Calculated properties

crystal	symmetry	functional	σ<sub>abs</sub>/V for a small spherical nanoparticle in water at λ = 400–700 nm [μm²/μm³]	σ<sub>abs</sub>/V for a small spherical nanoparticle in water at λ = 700–1350 nm [μm²/μm³]
ZrFe<sub>2</sub>SiP	I4mm	DFT-r2SCAN	14	6.4
Zn6Ga5Al	C2/m	DFT-r2SCAN	4.1	2.1
Sc<sub>3</sub>Ni<sub>2</sub>Ir intermetallic	P4/mmm	DFT-r2SCAN	20	6.7
LaTaIr intermetallic	P4/nmm	DFT-r2SCAN	14	6.2
scandium ruthenium carbide Sc<sub>2</sub>RuC<sub>2</sub>	P4/mbm	DFT-r2SCAN	13	3.9
Sc<sub>3</sub>MoRu<sub>4</sub> intermetallic	R-3m	DFT-r2SCAN	9.3	3.0
YMg<sub>2</sub>Bi<sub>2</sub> intermetallic	P-3m1	r²SCAN+rVV10	11	8.8
barium gallium germanide Ba<sub>5</sub>Ga<sub>5</sub>Ge	P-6m2	DFT-r2SCAN	14	4.6
SnSbTe<sub>2</sub>	P4/mmm	r²SCAN+rVV10	9.7	1.9
Sc<sub>2</sub>PtZn intermetallic	P4/mmm	DFT-r2SCAN	24	6.7
Y<sub>3</sub>Pt<sub>2</sub>Al<sub>9</sub> intermetallic	Immm	DFT-r2SCAN	13	4.7
Ni<sub>2</sub>RhGa intermetallic	P4/mmm	DFT-r2SCAN	15	4.8
Hf<sub>3</sub>NiRhPdAl<sub>3</sub>	P-6	DFT-r2SCAN	13	4.0
Y<sub>4</sub>RhPd<sub>2</sub> intermetallic	R-3m	DFT-r2SCAN	27	7.3
La4Pd2Ga5	P2/m	DFT-r2SCAN	20	4.9
La2RhZn4Ga3	P-4m2	DFT-r2SCAN	17	4.6
Ti<sub>2</sub>TaMo intermetallic	Immm	DFT-r2SCAN	13	4.2
YMnAl intermetallic	Imma	DFT-r2SCAN	20	5.7
NbIr<sub>4</sub>Zn<sub>3</sub> intermetallic	P4/mmm	DFT-r2SCAN	8.0	4.6
ZrIr<sub>2</sub>Zn intermetallic	P4/mmm	DFT-r2SCAN	8.2	3.0
Sr2Pd9Sn4	P-3m1	DFT-r2SCAN	31	5.2
SrCaAu<sub>6</sub> intermetallic	Pm-3	DFT-r2SCAN	19	9.1
Nb<sub>6</sub>PdPt intermetallic	I4/mmm	DFT-r2SCAN	12	3.0
MgRhIrIn	F-43m	DFT-r2SCAN	20	6.8